{"formula": "ThTl₂Po₃", "sg": "C2/m", "xc": "r2SCAN+rVV10", "zz component of the Th electric-field-gradient tensor in its principal axis system [×10²¹ V/m²]": -2.46, "ηQ(Th)": 0.18, "magnitude of the Th quadrupole coupling constant [MHz]": 185, "highest pure quadrupole resonance frequency of thorium [MHz]": 55.1}
{"formula": "KTlSiSe3", "sg": "C2/m", "xc": "r2SCAN+rVV10", "zz component of the K electric-field-gradient tensor in its principal axis system [×10²¹ V/m²]": 1.25, "ηQ(K)": 0.29, "magnitude of the K quadrupole coupling constant [MHz]": 1.83, "highest pure quadrupole resonance frequency of potassium [MHz]": 0.927, "zz component of the Tl electric-field-gradient tensor in its principal axis system [×10²¹ V/m²]": -9.68, "ηQ(Tl)": 0.15}
{"formula": "Ag₂ZnSiO₄", "sg": "I4̄", "xc": "DFT (r2SCAN)", "zz component of the Zn electric-field-gradient tensor in its principal axis system [×10²¹ V/m²]": -0.91, "ηQ(Zn)": 0.00, "magnitude of the Zn quadrupole coupling constant [MHz]": 2.67, "highest pure quadrupole resonance frequency of zinc [MHz]": 0.801, "zz component of the Si electric-field-gradient tensor in its principal axis system [×10²¹ V/m²]": 0.134, "ηQ(Si)": 0.00}
{"formula": "Sn₅S₂Br₆", "sg": "C2/m", "xc": "r2SCAN+rVV10", "zz component of the S electric-field-gradient tensor in its principal axis system [×10²¹ V/m²]": -1.94, "ηQ(S)": 0.95, "magnitude of the S quadrupole coupling constant [MHz]": 3.26, "highest pure quadrupole resonance frequency of sulfur [MHz]": 1.86}